- Y8Bi3SbTe4 (R-3m, No. 166), neutral vacancy on the Te sublattice (V_{Te}) (site 1 of 2), 32 atoms/cell: r2SCAN meta-GGA average nearest-neighbor outward relaxation at the defect site -0.048 angstrom, largest host-atom relaxation distance 0.063 angstrom
- ZrTiGe2O8 (Cm, No. 8), neutral vacancy on the Ge sublattice (V_{Ge}) (5-fold site), 36 atoms/cell: DFT (PBEsol) average nearest-neighbor outward relaxation at the defect site 0.253 angstrom, largest host-atom relaxation distance 0.424 angstrom
- RuPt (P-6m2), neutral Ru-on-Pt antisite, 36-atom cell: r2SCAN meta-GGA average nearest-neighbor outward relaxation at the defect site -0.029 angstrom, largest host-atom relaxation distance 0.038 angstrom
- MgCd2S2Se (Cm, No. 8), neutral vacancy on the S sublattice (V_{S}) (site 3 of 4), 36 atoms/cell: HSE06 hybrid DFT average nearest-neighbor outward relaxation at the defect site -0.065 angstrom, largest host-atom relaxation distance 1.166 angstrom
- WMoSe2Te2 (Pmm2, No. 25), neutral Se antisite on the Te site (Se_{Te}) (next to 3 W), 24 atoms/cell: r2SCAN+rVV10 average nearest-neighbor outward relaxation at the defect site -0.043 angstrom, largest host-atom relaxation distance 0.054 angstrom
- ZrAuGaSn (Pmmm, No. 47), neutral Ga antisite on the Au site (Ga_{Au}), 32 atoms/cell: r2SCAN meta-GGA average nearest-neighbor outward relaxation at the defect site -0.007 angstrom, largest host-atom relaxation distance 0.150 angstrom
- CoCu2Al3 (P3m1, No. 156), neutral Co antisite on the Al site (Co_{Al}) (next to 9 Al and 3 Co), 54 atoms/cell: r2SCAN meta-GGA average nearest-neighbor outward relaxation at the defect site -0.073 angstrom, largest host-atom relaxation distance 0.115 angstrom
- MgSn2O5 (Cmc21, No. 36), neutral vacancy on the Sn sublattice (V_{Sn}) (site 2 of 2), 32 atoms/cell: HSE06 hybrid DFT average nearest-neighbor outward relaxation at the defect site -0.100 angstrom, largest host-atom relaxation distance 1.070 angstrom
- Y2Sc3InN6 (P2/m, No. 10), neutral vacancy on the N sublattice (V_{N}) (next to 2 Sc and 4 Y), 24 atoms/cell: r2SCAN meta-GGA average nearest-neighbor outward relaxation at the defect site 0.057 angstrom, largest host-atom relaxation distance 0.119 angstrom
- SrPb3S4 (Cmmm, No. 65), neutral vacancy on the Pb sublattice (V_{Pb}) (site 1 of 2), 32 atoms/cell: r2SCAN meta-GGA average nearest-neighbor outward relaxation at the defect site 0.070 angstrom, largest host-atom relaxation distance 0.126 angstrom
- Ru3PtNi3Ge4 (P3m1), neutral Ge vacancy (8-fold site), 33-atom cell: r2SCAN meta-GGA average nearest-neighbor outward relaxation at the defect site -0.009 angstrom, largest host-atom relaxation distance 0.237 angstrom
- Sn3Ge5 (P-4m2, No. 115), neutral vacancy on the Ge sublattice (V_{Ge}) (next to 4 Sn), 32 atoms/cell: r2SCAN meta-GGA average nearest-neighbor outward relaxation at the defect site -0.366 angstrom, largest host-atom relaxation distance 0.381 angstrom
- Pt2BiSb (P-6m2, No. 187), neutral vacancy on the Pt sublattice (V_{Pt}), 32 atoms/cell: r2SCAN meta-GGA average nearest-neighbor outward relaxation at the defect site -0.058 angstrom, largest host-atom relaxation distance 0.325 angstrom
- Zr2Co2Al (P4/mbm, No. 127), neutral Al antisite on the Zr site (Al_{Zr}), 30 atoms/cell: r2SCAN meta-GGA average nearest-neighbor outward relaxation at the defect site -0.116 angstrom, largest host-atom relaxation distance 0.202 angstrom
- NbMo5Pt2 (P-4m2, No. 115), neutral vacancy on the Pt sublattice (V_{Pt}), 32 atoms/cell: r2SCAN meta-GGA average nearest-neighbor outward relaxation at the defect site -0.076 angstrom, largest host-atom relaxation distance 0.124 angstrom
- Ga2AlP3 (P3m1), neutral Ga-on-P antisite (site 1 of 6), 36-atom cell: DFT (PBEsol) average nearest-neighbor outward relaxation at the defect site 0.067 angstrom, largest host-atom relaxation distance 0.129 angstrom
- GaAlNAs (Cm), neutral Al-on-As antisite (next to 1 Al and 3 Ga), 36-atom cell: DFT (PBEsol) average nearest-neighbor outward relaxation at the defect site -0.004 angstrom, largest host-atom relaxation distance 0.404 angstrom
- Cs2SrMgBi2 (P-4m2, No. 115), neutral vacancy on the Sr sublattice (V_{Sr}), 24 atoms/cell: r2SCAN meta-GGA average nearest-neighbor outward relaxation at the defect site -0.246 angstrom, largest host-atom relaxation distance 0.263 angstrom
- BaAu2GaSi (P4/nmm, No. 129), neutral vacancy on the Ga sublattice (V_{Ga}), 30 atoms/cell: r2SCAN meta-GGA average nearest-neighbor outward relaxation at the defect site 0.106 angstrom, largest host-atom relaxation distance 0.182 angstrom
- MgCd2Zn3Te6 (Pmm2, No. 25), neutral vacancy on the Zn sublattice (V_{Zn}) (site 3 of 3), 24 atoms/cell: r2SCAN meta-GGA average nearest-neighbor outward relaxation at the defect site -0.088 angstrom, largest host-atom relaxation distance 0.129 angstrom
- K2NaInP2 (C2/c, No. 15), neutral vacancy on the K sublattice (V_{K}), 24 atoms/cell: DFT (PBEsol) average nearest-neighbor outward relaxation at the defect site -0.062 angstrom, largest host-atom relaxation distance 0.267 angstrom
- RuCo2Al3 (P4/mmm), neutral Co vacancy, 24-atom cell: r2SCAN meta-GGA average nearest-neighbor outward relaxation at the defect site -0.009 angstrom, largest host-atom relaxation distance 0.029 angstrom
- Mo3ReS6Te2 (Pmm2, No. 25), neutral vacancy on the S sublattice (V_{S}) (site 3 of 3), 24 atoms/cell: r2SCAN+D3(BJ) average nearest-neighbor outward relaxation at the defect site -0.007 angstrom, largest host-atom relaxation distance 0.083 angstrom
- TiFeSi (P-62m, No. 189), neutral vacancy on the Fe sublattice (V_{Fe}), 27 atoms/cell: r2SCAN meta-GGA average nearest-neighbor outward relaxation at the defect site -0.011 angstrom, largest host-atom relaxation distance 0.153 angstrom